DFT results

Compound & Case & Method & Remark & Result \\
\hline
amorphous oxide with a metal composition of In:Ga:Zn = 10:1:1 & O atom (bonded to 3 In; 3.32 Å from the defect) at an O vacancy with one H 3.1 Å away (charge -1; as H on metal; the missing O was bonded to 4 In; the metals nearest to the vacant site are In at 1.7 Å, In at 1.9 Å, In at 2.2 Å, In at 3.1 Å and In at 3.7 Å) & HSE06 on r2SCAN geometries & such values missed their lab check; a learned potential made the glass; it may ionize in a larger cell; metals trap two of the electrons, and in HSE06 such forms are almost never as stable as charge +1 & C_Q(¹⁷O) 5.32 MHz \\
amorphous ternary oxide containing indium and gallium in a mole ratio of 2 to 1 & O atom (bonded to 2 In and 1 Ga at 1.83 to 2.22 Å), defect-free, quenched sample 3 & LAK on r2SCAN geometries & such values missed their lab check; a learned potential made the glass & C_Q(¹⁷O) 4.84 MHz \\
amorphous In-Ga-Zn oxide (In:Ga:Zn = 2:3:1) & O atom (bonded to 1 In and 2 Ga; 2.76 Å from the defect) at an O vacancy holding one H (charge +1; as H on metal; the missing O was bonded to 2 Ga and 1 Zn; nearest metals Ga at 1.7 Å, Zn at 2.2 Å, Ga at 2.2 Å, Zn at 2.8 Å and Ga at 3.2 Å) & LAK on r2SCAN geometries & such values missed their lab check; a learned potential made the glass; includes a lasting rearrangement of the glass & C_Q(¹⁷O) 4.64 MHz \\
amorphous oxide with a metal composition of In:Ga:Zn = 3:1:2 & O atom (bonded to 2 In and 1 Zn; 2.75 Å from the defect) at interstitial H (charge -1; as H on metal; nearest metals Zn at 1.7 Å, In at 1.8 Å, In at 2.8 Å, In at 2.8 Å and Ga at 3.4 Å) & r²SCAN & such values missed their lab check; a learned potential made the glass; usually not the lowest form at this charge & C_Q(¹⁷O) 4.39 MHz; electric field gradient asymmetry parameter 0.36 \\
amorphous In-Ga-Zn oxide (In:Ga:Zn = 1:4:1) & O atom (bonded to 1 In, 2 Ga and 1 Zn; 3.25 Å from the defect) at an O vacancy holding one H (charge -1; as H on metal; the missing O was bonded to 3 Ga; nearest metals Ga at 1.5 Å, Ga at 2.1 Å, Ga at 2.4 Å, Ga at 3.7 Å and Ga at 3.8 Å) & LAK on r2SCAN geometries & such values missed their lab check; a learned potential made the glass; metals trap two of the electrons, and in HSE06 such forms are almost never as stable as charge +1 & C_Q(¹⁷O) 2.98 MHz \\
amorphous oxide with a metal composition of In:Ga:Zn = 1:1:4 & O atom (bonded to 1 In, 1 Ga and 1 Zn; 3.22 Å from the defect) at an O vacancy (charge 0; the missing O was bonded to 1 In and 3 Zn; nearest metals Zn at 1.5 Å, Zn at 1.6 Å, Zn at 1.6 Å, In at 2.4 Å and Zn at 3.6 Å) & LAK on r2SCAN geometries & such values missed their lab check; a learned potential made the glass & C_Q(¹⁷O) 3.32 MHz \\
amorphous ternary oxide containing gallium and zinc in a mole ratio of 2 to 1 & O atom (bonded to 3 Ga; 3.82 Å from the defect) at interstitial H (charge -1; as H on metal; nearest metals Ga at 1.6 Å, Zn at 1.8 Å, Ga at 3.0 Å, Ga at 3.1 Å and Ga at 3.2 Å) & HSE06 on r2SCAN geometries & such values missed their lab check; a learned potential made the glass; usually not the lowest form at this charge; includes a lasting rearrangement of the glass & C_Q(¹⁷O) 6.45 MHz \\
amorphous In-Zn oxide (In:Zn = 1:5) & O atom (bonded to 1 In and 3 Zn; 2.82 Å from the defect) at an O vacancy holding one H (charge +1; as H on metal; the missing O was bonded to 2 In and 2 Zn; nearest metals Zn at 2.0 Å, Zn at 2.0 Å, In at 2.2 Å, In at 2.9 Å and Zn at 3.2 Å) & LAK on r2SCAN geometries & such values missed their lab check; a learned potential made the glass & C_Q(¹⁷O) -2.56 MHz \\
amorphous Ga-Zn oxide (Ga:Zn = 1:2) & O atom (bonded to 1 Ga and 2 Zn; 3.78 Å from the defect) at interstitial H (charge -1; as a hydroxyl; nearest metals Ga at 2.5 Å, Zn at 2.6 Å, Ga at 2.7 Å, Zn at 2.7 Å and Zn at 2.7 Å) & r²SCAN & such values missed their lab check; a learned potential made the glass; metals trap two of the electrons, and in HSE06 such forms are almost never as stable as charge +1 & C_Q(¹⁷O) 4.82 MHz; electric field gradient asymmetry parameter 0.24 \\
amorphous ternary oxide containing gallium and zinc in a mole ratio of 1 to 1 & O atom (bonded to 1 Ga and 2 Zn; 3.40 Å from the defect) (the higher in coupling of 2 such) at an O vacancy holding one H (charge -1; as H on metal; the missing O was bonded to 1 Ga and 3 Zn; nearest metals Zn at 1.7 Å, Ga at 1.7 Å, Zn at 1.8 Å, Zn at 2.1 Å and Zn at 3.7 Å) & r²SCAN & such values missed their lab check; a learned potential made the glass; it may ionize in a larger cell; metals trap two of the electrons & C_Q(¹⁷O) 5.01 MHz; electric field gradient asymmetry parameter 0.42 \\
amorphous oxide with a metal composition of In:Ga:Zn = 2:1:2 & O atom (bonded to 2 In and 1 Zn; 2.89 Å from the defect) at an O vacancy (charge 0; the missing O was bonded to 1 In, 1 Ga and 1 Zn; nearest metals Ga at 1.6 Å, In at 1.6 Å, Zn at 2.0 Å, In at 3.3 Å and Zn at 3.4 Å) & r²SCAN & such values missed their lab check; a learned potential made the glass & C_Q(¹⁷O) 5.56 MHz; electric field gradient asymmetry parameter 0.51 \\
amorphous ternary oxide containing indium and gallium in a mole ratio of 1 to 1 & O atom (bonded to 1 In and 2 Ga at 1.83 to 2.11 Å), defect-free, quenched sample 5 & LAK on r2SCAN geometries & such values missed their lab check; a learned potential made the glass & C_Q(¹⁷O) 4.73 MHz \\